DFT results

Within RPBE on r²SCAN geometries, Mg solute in Ti5Si3 (P63/mcm) (element-rich limits at μ_i = μ_i(pure element) or where a vacancy formation energy reaches zero, other compounds neglected) (remark: the same calculation in r2SCAN missed its lab check; this route is in doubt) is found to have an equilibrium activation energy of diffusion by Ti vacancies, from its most stable site (Ti-rich) of 5.14 eV and an equilibrium activation energy of diffusion by Ti vacancies, from its most stable site (Si-rich) of 3.94 eV.